First-principles data

| Formula | Symmetry | System | Method | Remark | Result |
|---|---|---|---|---|---|
| Ta₆AlGe (tantalum aluminum germanide) | Pm3̄, #200 | neutral antisite germanium on the tantalum sublattice (Ge_Ta), 32-atom cell | r2SCAN+SOC | - | DOS near EF (about ±0.4 eV) 0.818 states/eV per atom |
| barium iron tantalate (Ba₂FeTaO₆) | Fm3̄m, #225 | neutral antisite iron on the tantalum sublattice (Fe_Ta), 40-atom cell, from the pure elements | MS-B86bl | not the ground state; doubtful: it includes the strain energy of another functional's geometry | defect formation enthalpy ΔHf 6.74 eV |